## SnCdNa$_{2}$ (space group P6$_{3}$/mmc, no. 194), (0001)-oriented surface
r²SCAN+rVV10 results
surface energy γ: 0.31 J/m2

## Mo$_{2}$Ta$_{2}$O$_{11}$ (space group R$\bar{3}$m, no. 166)
DD-RSH-CAM with spin-orbit coupling results
calculated difference between the lowest direct and fundamental band gaps (E$_{dir}$ − E$_{g}$) in DD-RSH-CAM: 0.00 eV

## hafnium tin telluride (HfSnTe₄) (space group Cmc2₁)
r²SCAN results
separation ΔE between the top valence band and the next lower band at the hole band edge: 0.57 eV

## Sc$_{2}$Se$_{3}$O$_{9}$ (space group P6$_{3}$/m, no. 176)
r²SCAN results
density: 3.51 g/cm3
energy relative to the most stable decomposition products: -32 meV per atom
cohesion energy: 4.88 eV/atom

## MoNbN (space group P4/nmm, no. 129)
r²SCAN results
modulus of elasticity in shear: 172 GPa
Young's modulus E: 435 GPa

## NiPr$_{3}$ (space group Pnma, no. 62)
r²SCAN results
remark: 4f moments left out
total magnetic moment per atom: 0.05 μB/atom

## Nb$_{3}$NiS$_{6}$ (space group P6$_{3}$22, no. 182)
r²SCAN results
density: 5.04 g/cm3
energy relative to the most stable decomposition products: -9 meV per atom
cohesion energy: 5.36 eV/atom
DOS at the Fermi level: 0.30 per eV per atom
expt.: density = 5.15 g/cm³ (X-ray)

## Sn$_{3}$CuCa (space group Cmmm, no. 65), (131)-oriented surface
RPBE results
adsorption energy of atomic nitrogen at the GGA-RPBE level: 0.80 eV

## Al$_{2}$Ga$_{2}$Ce (space group I4/mmm, no. 139), (112)-oriented surface
r²SCAN results
surface energy γ: 0.82 J/m2

## EuGe2-type SrGe$_{2}$, (01$\bar{1}$1)-oriented surface
r²SCAN+rVV10 results
E$_{vac}$ − E$_{F}$: 3.76 eV

## Mg2Pt5Ge (space group Pbam)
r²SCAN results
incompressibility: 190 GPa

## stannite HgCu$_{2}$SiTe$_{4}$
PBEsol results
formation enthalpy: -0.08 eV/atom

## TiSc$_{4}$N$_{4}$ (space group R$\bar{3}$m, no. 166)
r²SCAN results
flatness of the Wulff construction: 1.03

## Sb3TeI4Cl3 (space group P3m1)
G0W0@r²SCAN results
calculated G₀W₀ quasiparticle band gap: 2.51 eV

## Cu2ZnSiSe4 (space group I-42m)
r²SCAN results
ε$_{elec}$ from r2SCAN: 8.38

## ZrThC$_{2}$ (space group R$\bar{3}$m, no. 166), (10$\bar{1}$4)-oriented surface
r²SCAN results
E$_{vac}$ − E$_{F}$: 3.22 eV